DFT results

amorphous phase of InGaZnO4 (270 K/ps quench), Zn atom (bonded to 4 O; 3.59 Å from the defect) at interstitial H (charge +1; as a hydroxyl; nearest metals Zn at 2.3 Å, In at 2.6 Å, Ga at 2.6 Å, Zn at 2.7 Å and In at 3.0 Å) by HSE06 on r2SCAN geometries (remark: such values missed their lab check; a learned potential made the glass) => ⁶⁷Zn C_Q 17.3 MHz